metallic rhodium [No. 225], cleavage along a (111) plane doped with Cr at Rh sites, 4.0 Cr atoms/nm² (1 per 4 primitive surface cells), charge-neutral supercell, cleaved between atomic layers 2.19 Å apart by RPBE on rescaled r2SCAN geometries (remark: not checked against measurements) -> relaxed W_sep (total for the two surfaces) 3.81 J/m^2
ZnS [P63mc], cleavage on the (0001) plane, wurtzite structure, with a stepped cut in a cell of 7.62 × 7.62 Å at 60° by r2SCAN+rVV10 on r2SCAN geometries (remark: not checked against measurements; may depend on the slab's thickness) -> relaxed work of separation W_sep for the lowest-energy structure found with r2SCAN (both surfaces combined) 1.794 J/m^2
ruthenium metal [No. 194], cleavage along a (0001) plane doped with Ta at Ru sites, 5.26 Ta atoms/nm² (1 per 3 primitive surface cells), charge-neutral supercell, cleaved between atomic layers 2.13 Å apart by RPBE on rescaled r2SCAN geometries (remark: not checked against measurements) -> relaxed W_sep (total for the two surfaces) 4.69 J/m^2
metallic lead [No. 225], cleavage along the (111) plane, cleaved between atomic layers spaced 2.88 Å apart by RPBE on rescaled r2SCAN geometries (remark: not checked against measurements) -> work of cleavage into two relaxed (1×1) surfaces 0.365 J/m^2, rigid W_sep (both faces together, unrelaxed) 0.420 J/m^2, ideal cleavage strength (rigid separation, estimated at the opening where the r2SCAN stress peaks) 3.21 GPa
molybdenum(IV) selenide [No. 194], cleavage along the (0001) plane, 2H polytype, cleavage across the 3.24 Å gap between adjacent Se planes by rev-vdW-DF2 on rescaled r2SCAN+rVV10 geometries (remark: not checked against measurements) -> work of cleavage into two relaxed (1×1) surfaces 0.319 J/m^2, rigid W_sep (both faces together, unrelaxed) 0.319 J/m^2, maximum cohesive stress σ_max for rigid separation, estimated at the r2SCAN+rVV10 peak position 1.48 GPa
boron monoarsenide [No. 216], cleavage along the (110) plane, cleaved between atomic layers 1.69 Å apart, each surface terminated by both B and As by HSE06 on r2SCAN geometries (remark: not checked against measurements) -> work of cleavage into two relaxed (1×1) surfaces 3.29 J/m^2
platinum monosilicide [No. 62], cleavage along the (101) plane, MnP structure, setting with c > a > b, interlayer spacing 0.78 Å at the cut, Si termination on both surfaces by DFT (r2SCAN) (remark: not checked against measurements; in r2SCAN the structure is unstable, or nearly so, even before it's strained) -> work of cleavage into two relaxed (1×1) surfaces 2.77 J/m^2, rigid W_sep (both faces together, unrelaxed) 3.26 J/m^2, ideal cleavage strength (rigid separation) 27.8 GPa, displacement jump at peak traction 0.55 Å, rigid decohesion energy per bond crossing the cleavage plane 0.50 eV
molybdenum [No. 229], cleavage along the (210) plane, cleaved between atomic layers spaced 0.70 Å apart by PBEsol on rescaled r2SCAN geometries (remark: not checked against measurements; may be of another magnetic state) -> work of cleavage into two relaxed (1×1) surfaces 6.94 J/m^2, rigid W_sep (both faces together, unrelaxed) 7.45 J/m^2, ideal cleavage strength (rigid separation, estimated at the opening where the r2SCAN stress peaks) 41.4 GPa
zirconium oxide [No. 14], cleavage along the (010) plane, isostructural with baddeleyite, a < b < c, beta = 99 deg, cleavage plane between adjacent O layers 0.08 Å apart in the bulk by PBEsol on rescaled r2SCAN geometries (remark: not checked against measurements; may depend on the slab's thickness; the slab may have begun to change phase, so it may depend on the thickness) -> work of cleavage into two relaxed (1×1) surfaces 2.81 J/m^2
copper [No. 225], cleavage along a (111) plane doped with In at Cu sites, 9.04 In atoms/nm² (1 per 2 primitive surface cells), charge-neutral supercell, cleaved between atomic layers 2.06 Å apart by RPBE on rescaled r2SCAN geometries (remark: not checked against measurements) -> relaxed W_sep (total for the two surfaces) 0.885 J/m^2
RuO2 [P42/mnm], cleavage on the (101) plane, rutile-type structure, cut between atomic planes 0.99 Å apart, with O outermost on both sides by r2SCAN+rVV10 on r2SCAN geometries (remark: not checked against measurements) -> work of cleavage into two relaxed (1×1) surfaces 3.63 J/m^2
Pt2Si [I4/mmm], cleavage on the (110) plane, with a stepped cut in a cell of 5.58 × 5.96 Å by r2SCAN+rVV10 on r2SCAN geometries (remark: not checked against measurements) -> relaxed work of separation W_sep for the lowest-energy structure found with r2SCAN (both surfaces combined) 4.11 J/m^2